Calculated properties

Co2RhTi6 (Immm) by DFT (r2SCAN) → saturation magnetisation μ_0M_s 0.027 T, spin polarization at the Fermi level 3 %
Hf3Mn2Rh (P4/mmm) by DFT (r2SCAN) → saturation magnetisation μ_0M_s 0.083 T, spin polarization at the Fermi level -64 %
Na3Te6TiV2 (C2/m) by r²SCAN+rVV10 → saturation magnetisation μ_0M_s 0.19 T, spin polarization at the Fermi level 89 %
Au2NiPd6 (Fmmm) by DFT (r2SCAN) → saturation magnetisation μ_0M_s 0.19 T, spin polarization at the Fermi level -40 %
Ga2SnTi5 (I4/mcm) by DFT (r2SCAN) → saturation magnetisation μ_0M_s 0.37 T, spin polarization at the Fermi level 4 %
Co3MnN4 (I-42m) by DFT (r2SCAN) → saturation magnetisation μ_0M_s 0.045 T, spin polarization at the Fermi level -7 %
Ag2BiCl6 (P42/mnm) by r²SCAN+rVV10 → saturation magnetisation μ_0M_s 0.049 T, spin polarization at the Fermi level -61 %
CoMnZn (I4mm) by DFT (r2SCAN) → saturation magnetisation μ_0M_s 1.48 T, spin polarization at the Fermi level -16 %